Calculated properties

* Si(100)-(2×1) with 0.5 ML OH and 0.5 ML H, one of each per dimer, every OH on the same side of the dimer row, reaction O-H* + O-AlCl2* → (O)2AlCl* + HCl (later ligand exchange; following O-H* + AlCl3 → O-AlCl2* + HCl; the grafted Al is bonded to one O and one OH of the surface), 1.18 nm² surface cell: transition-state theory on rev-vdW-DF2//r2SCAN+rVV10 (remark: r2SCAN+rVV10 missed its lab check on barriers; the products lie above the transition state) log10 of the rate constant in s⁻¹ at 100 °C 1.1, log10 of the rate constant in s⁻¹ at 200 °C 3.6, log10 of the rate constant in s⁻¹ at 300 °C 5.2, log10 of the rate constant in s⁻¹ at 400 °C 6.3